When Heusler MnCo2Sb in Fm-3m is calculated with GGA-PBEsol, the mean Fermi velocity is 3.463 10⁵ m/s, the largest spin moment on one atom is 3.404 μB, the Drude plasma energy (mean over directions) is 5.105 eV and the resistivity times mean free path, ρλ (mean over directions) is 12.95 10⁻¹⁶ Ω m².